C on Si's site near the interface of nitrided SiO2 on the polar faces of 4H-SiC (in a-SiO2 at a distance of 1.9 Å from interface 2, where the 4H-SiC (000-1) C face meets nitrided SiO2, at a position bonded to 4 O) was studied in HSE06 (remark: one site in one model; this method missed its lab check), where its effective correlation energy U_eff at charge state +1 equals 0.32 eV.